Simulation summary

- Co$_{3}$In$_{2}$B$_{2}$ (Cmmm): DFT-PBEsol bulk modulus 174 GPa
- ordered Al$_{0.5}$In$_{0.5}$S (R3m): DFT-PBEsol bulk modulus 63 GPa